DFT results

When ordered GeSe$_{0.8}$Te$_{0.2}$ (Immm, orthorhombic) is calculated with DFT-PBEsol, the minimum optical phonon frequency ω$_{min}$ at the Γ point (imaginary modes negative) is -85.61 cm-1.
We ran r2SCAN+D3(BJ) on 1T-HfSe$_2$ (-0.5% uniaxial strain along [11-20]) and found that its minimum optical phonon frequency ω$_{min}$ at the Γ point (imaginary modes negative) is 106.2 cm-1, its lattice thermal conductivity at 300 K, averaged over x, y and z is 8.583 W m-1 K-1, its lattice thermal conductivity perpendicular to the c axis at 300 K is 11.80 W m-1 K-1, its c-axis lattice thermal conductivity at 300 K is 2.144 W m-1 K-1 and its directionally averaged lattice thermal conductivity at 300 K without isotope scattering is 8.673 W m-1 K-1.
We ran DFT-PBEsol on ordered MgGe$_{0.5}$Sn$_{0.5}$ (I4/mmm, tetragonal) and found that its minimum optical phonon frequency ω$_{min}$ at the Γ point (imaginary modes negative) is 73.95 cm-1.
When BeCdSe$_4$Zn$_2$ (Cm, monoclinic) is calculated with PET-MAD-S 1.6 (machine-learned potential), the minimum optical phonon frequency ω$_{min}$ at the Γ point (imaginary modes negative) is 47.84 cm-1.